LuScSe₂O₆F₂ [Pm] by SevenNet-l3i5 (machine-learned potential) (remark: doubtful: the cell is unstable against strain in DFT) -> shear modulus (Hill average) 27.51 GPa, Young's modulus (Hill average) 73.23 GPa, Poisson's ratio (Hill average) 0.331, longitudinal speed of sound in a polycrystal 4.882 km/s, transverse speed of sound in a polycrystal 2.453 km/s, elastic Debye temperature 328.5 K
Hf-Pd-Pb compound HfPdPb [F-43m] by DFT-PBEsol -> shear modulus (Hill average) 53.45 GPa, Young's modulus (Hill average) 140.6 GPa, elastic constant C11 185.5 GPa, elastic constant C12 96.98 GPa, elastic constant C44 60.64 GPa
Na₄AuHCl₂ [P2/m] by MACE-MPA-0 (machine-learned potential) -> shear modulus (Hill average) 9.99 GPa, Young's modulus (Hill average) 25.94 GPa, Poisson's ratio (Hill average) 0.298, longitudinal speed of sound in a polycrystal 3.242 km/s, transverse speed of sound in a polycrystal 1.738 km/s, elastic Debye temperature 204.2 K
BeZn5O6 [P31m] by PET-OMat-S (machine-learned potential) -> shear modulus (Hill average) 52.36 GPa, Young's modulus (Hill average) 139.3 GPa, highest zone-centre vibration of the computed cell 678.5 cm⁻¹, energy of mixing from BeO and ZnO in the P63mc structure 28.07 meV/atom, Poisson's ratio (Hill average) 0.330, longitudinal speed of sound in a polycrystal 6.250 km/s
BaPbS₂ (barium lead sulfide) [Pm] by PET-MAD-S 1.6 (machine-learned potential) -> shear modulus (Hill average) 16.60 GPa, Young's modulus (Hill average) 42.97 GPa, Poisson's ratio (Hill average) 0.295, longitudinal speed of sound in a polycrystal 3.224 km/s, transverse speed of sound in a polycrystal 1.740 km/s, elastic Debye temperature 184.2 K
Cd₂PbSiPAs₃ [P1] by DFT-PBEsol -> shear modulus (Hill average) 25.40 GPa, Young's modulus (Hill average) 66.60 GPa, highest zone-centre vibration of the computed cell 428.4 cm⁻¹, Poisson's ratio (Hill average) 0.311, longitudinal speed of sound in a polycrystal 4.003 km/s, transverse speed of sound in a polycrystal 2.096 km/s
NaCdI₃ (sodium cadmium iodide) [C2/m] by r²SCAN+D3(BJ) -> shear modulus (Hill average) 5.74 GPa, Young's modulus (Hill average) 15.57 GPa, Poisson's ratio (Hill average) 0.356, longitudinal speed of sound in a polycrystal 2.322 km/s, transverse speed of sound in a polycrystal 1.099 km/s
KCaCoH6 [F-43m] by DFT-PBEsol -> shear modulus (Hill average) 21.37 GPa, Young's modulus (Hill average) 54.67 GPa, elastic constant C11 76.99 GPa, elastic constant C12 23.39 GPa, elastic constant C44 18.36 GPa
ordered Sc₀.₅Ga₀.₂₅Al₀.₂₅N [P4mm] by DFT-PBEsol -> shear modulus (Hill average) 155.5 GPa, Young's modulus (Hill average) 376.8 GPa, elastic constant C11 425.0 GPa, elastic constant C12 58.57 GPa, elastic constant C13 149.4 GPa
MgIn₂SnAs₄ (magnesium indium tin arsenide) [I-42m] by DFT (LDA) -> shear modulus (Hill average) 24.80 GPa, Young's modulus (Hill average) 64.88 GPa, elastic constant C11 77.93 GPa, elastic constant C12 45.62 GPa, elastic constant C13 45.60 GPa, elastic constant C33 77.22 GPa
CoPt5Ni2 [I4/mmm] by PET-OMat-S (machine-learned potential) -> shear modulus (Hill average) 85.78 GPa, Young's modulus (Hill average) 226.6 GPa, highest zone-centre vibration of the computed cell 228.4 cm⁻¹, energy of mixing from Co3Ni and Pt3Ni in the Pm-3m structure -10.65 meV/atom, Poisson's ratio (Hill average) 0.321, longitudinal speed of sound in a polycrystal 4.365 km/s
Ti-Mn-Mo compound TiMnMo [Imma] by PET-OMat-S (machine-learned potential) -> shear modulus (Hill average) 51.99 GPa, Young's modulus (Hill average) 142.8 GPa, Poisson's ratio (Hill average) 0.374, longitudinal speed of sound in a polycrystal 5.900 km/s, transverse speed of sound in a polycrystal 2.649 km/s, elastic Debye temperature 361.9 K
Sc-Fe-Ru-In compound Sc₄Fe₃RuIn₄ [Imm2] by PET-OMat-S (machine-learned potential) -> shear modulus (Hill average) 44.15 GPa, Young's modulus (Hill average) 114.8 GPa, highest zone-centre vibration of the computed cell 274.4 cm⁻¹, energy of mixing from ScRuIn and ScFeIn in the I4mm structure 9.378 meV/atom, Poisson's ratio (Hill average) 0.300, longitudinal speed of sound in a polycrystal 4.686 km/s
ordered SiSe₀.₅S₁.₅ [C2] by PET-OMAD-S+D3(BJ) (machine-learned potential) -> shear modulus (Hill average) 20.50 GPa, Young's modulus (Hill average) 50.08 GPa, highest zone-centre vibration of the computed cell 540.1 cm⁻¹, energy of mixing from SiS2 and SiSe2 in the I-42d structure 5.955 meV/atom, Poisson's ratio (Hill average) 0.221, longitudinal speed of sound in a polycrystal 4.341 km/s
NaLiCd₃O₄ (sodium lithium cadmium oxide) [Cm] by MACE-MPA-0 (machine-learned potential) -> shear modulus (Hill average) 19.11 GPa, Young's modulus (Hill average) 51.63 GPa, Poisson's ratio (Hill average) 0.351, longitudinal speed of sound in a polycrystal 3.945 km/s, transverse speed of sound in a polycrystal 1.891 km/s, elastic Debye temperature 257.3 K
CdPb2SnTe4 [P2/m] by DFT-PBEsol -> shear modulus (Hill average) 21.76 GPa, Young's modulus (Hill average) 56.62 GPa, Poisson's ratio (Hill average) 0.301, longitudinal speed of sound in a polycrystal 3.149 km/s, transverse speed of sound in a polycrystal 1.680 km/s, elastic Debye temperature 177.7 K